According to PBE, CoPd3Si4 (Pm) has a density of states at the Fermi energy of 0.250 states/eV per atom.
According to PBEsol, Ag4Sc (I4/m) (at a pressure of 8 GPa) has a density of states at the Fermi energy of 0.327 states/eV per atom.
According to WC, COV2 (R-3m) (at a pressure of 6 GPa) has a density of states at the Fermi energy of 0.499 states/eV per atom and a ⟨vF⟩ of 4.382 10⁵ m/s.
At the WC level, NbSi6Ta2 (C222) shows a density of states at the Fermi energy of 0.360 states/eV per atom.
At the r2SCAN level, Ge2InGaTe5 (P3m1) shows a density of states at the Fermi energy of 0.351 states/eV per atom.
According to PBE, GePbC (P3m1) has a density of states at the Fermi energy of 0.369 states/eV per atom.
At the PBE+D3(BJ) level, ReSTe (R3m) shows a density of states at the Fermi energy of 0.915 states/eV per atom and a ⟨vF⟩ of 2.922 10⁵ m/s.
According to PBE, Ag4ScZn3 (Im-3m) has a density of states at the Fermi energy of 0.506 states/eV per atom.
According to PBEsol, ordered NiGe0.25Si0.75 (Pm) (at a pressure of 16 GPa) (remark: doubtful) has a density of states at the Fermi energy of 0.226 states/eV per atom.
According to PBEsol, ordered Sn0.5Ge0.5 (P63/mmc) (at a pressure of 4.5 GPa) (remark: doubtful) has a density of states at the Fermi energy of 0.525 states/eV per atom.
According to PBE, NbO6Pb2Sn (P4/mmm) (at a pressure of 9 GPa) has a density of states at the Fermi energy of 0.419 states/eV per atom.
At the LAK level, bcc Fe (Im-3m) shows a density of states at the Fermi energy of 0.735 states/eV per atom, a ⟨vF⟩ of 5.001 10⁵ m/s, a spin polarisation near the Fermi level of -67.57 % and a largest on-site spin moment of 2.898 μB. When it is measured, the ordered moment is 2.18 μB (for Fe, net of 3d and 4s parts, neutron diffraction).
At the r2SCAN level, HfIr2 (Fd-3m) (on the lattice of HfCo2) shows a density of states at the Fermi energy of 0.653 states/eV per atom.
At the PBEsol level, hexagonal Ag2O (P-3m1) (-1% uniaxial strain along [11-20]) shows a density of states at the Fermi energy of 0.688 states/eV per atom, a ⟨vF⟩ of 3.619 10⁵ m/s, a strain energy Es of 0.361 meV atom⁻¹ and a stress along the uniaxial loading direction (positive for tension) of -0.615 GPa.
At the PBEsol level, ordered FeSe0.75Te0.25 (Pmm2) (+2% equibiaxial strain in (001), other strain components zero) shows a density of states at the Fermi energy of 1.126 states/eV per atom, a largest on-site spin moment of 2.160 μB and an average in-plane stress (σxx + σyy)/2 (tensile > 0) of 3.317 GPa.
According to PBEsol, CuCo2Ni3 (C2/m) has a density of states at the Fermi energy of 0.819 states/eV per atom, a spin polarisation near the Fermi level of -61.78 % and a largest on-site spin moment of 1.697 μB.
According to r2SCAN+rVV10, S2V (P-3m1) has a density of states at the Fermi energy of 0.790 states/eV per atom and a ⟨vF⟩ of 3.068 10⁵ m/s.
According to PBEsol, CoHfPdSi2 (I-4m2) has a density of states at the Fermi energy of 0.580 states/eV per atom.
According to revPBE, Zn2PI (P-6m2) (at 0.5 GPa) has a density of states at the Fermi energy of 0.178 states/eV per atom and a ⟨vF⟩ of 4.373 10⁵ m/s.
At the revPBE level, CGeSn2 (R3m) shows a density of states at the Fermi energy of 0.168 states/eV per atom.
According to PBEsol, CGeTi2 MAX phase (P63/mmc) (remark: doubtful) has a density of states at the Fermi energy of 0.390 states/eV per atom.
According to PBEsol, C54 Si2Ti (-2.4% equibiaxial strain in (010), other strain components zero) has a density of states at the Fermi energy of 0.367 states/eV per atom and an average in-plane stress (σxx + σyy)/2 (tensile > 0) of -13.05 GPa.
According to PBEsol, NSc (Fm-3m) (at a pressure of 9 GPa) has a density of states at the Fermi energy of 0.030 states/eV per atom.
At the PW91 level, CNb2S (Imm2) shows a density of states at the Fermi energy of 0.217 states/eV per atom and a ⟨vF⟩ of 3.173 10⁵ m/s.